DFT results

Zn3P2S8 (P-4n2), Vac_Zn, site 2a at 0 0 0, in the growth that favours it most / r2SCAN with HSE06 band edges (remark: further charges may be stable) / formation energy E_f of the defect with charge 0 for a Fermi level at the top of the valence band: 1.88 eV / formation energy E_f of the defect with charge -1 for a Fermi level at the top of the valence band: 2.39 eV / formation energy E_f of the defect with charge -2 for a Fermi level at the top of the valence band: 3.45 eV
skippenite (Bi2TeSe2) (R-3m), H_i, in the growth that favours it most / r2SCAN+rVV10 with HSE06 band edges / formation energy E_f of the defect with charge +1 for a Fermi level at the top of the valence band: 0.55 eV / formation energy E_f of the defect with charge -1 for a Fermi level at the top of the valence band: 2.45 eV